First-principles data

Task: estimate the r2SCAN+rVV10 result for BaAlAs<sub>2</sub> (No. 71).
Answer: ⟨ε<sub>2</sub>^inter⟩ (800–2500 nm) 8.1